{"formula": "glassy CaMgSi2O6", "case": "one Ar atom, at one cell's bottleneck, in a ring of 1 Ca, 2 Mg, 3 Si and 6 O atoms, centred 1.97 Å from the nearest atom of the undisturbed glass, closest contact Ar to O 2.52 Å", "xc": "PBE0-D3(BJ) on r2SCAN+rVV10 geometries", "remark": "not checked against measurements; a learned potential made the glass; bonds of the glass change", "barrier to permeation (highest point of the easiest path through the glass, relative to the free gas) [eV]": 2.44, "barrier to diffusion (highest point of the easiest path through the glass, relative to the lowest site) [eV]": 2.57}
{"formula": "the gas-phase reaction MoH2Cp2 + Si(OH)(CH3)(OSiH3)2 → MoH(OSi(CH3)(OSiH3)2)Cp2 + H2", "case": "second reactant: a molecular model of a silanol beside a methyl; surface modeled: a low-k organosilicate", "xc": "PW6B95-D3(BJ)//ωB97X-D3(BJ)", "remark": "not checked against measurements", "activation enthalpy at 298 K (from separated reactants, singlet path) [kJ/mol]": 152.3}
{"formula": "O vacancy with added NH near the interface of amorphous HfO2 on amorphous In2O3", "case": "z = 0.6 Å into amorphous In2O3, with z = 0 at interface 1", "xc": "TASK", "remark": "one site in one model; shallow levels aren't counted; the passivant doesn't stay bonded at the defect; includes a wider rearrangement of the stack; a more oxidized form may be more stable", "stable charge with the Fermi level at the VBM of amorphous In2O3 [e]": 6}
{"formula": "F/AlN(0001) at θ = 0.75 F per surface Al", "case": "surface Al atom (bonded to 3 N and F; 1.8 Å below the adsorbate-free surface's top heavy atom; one of 2 alike) beside intact adsorbed SiH4, θ = 1.00 nm⁻²", "xc": "r2SCAN+rVV10", "remark": "the slab has an unscreened polarization field; a bond of the surface opens", "shortest bond length Al-N [Å]": 1.86, "longest bond length Al-N [Å]": 1.92, "bond length Al-F [Å]": 1.91}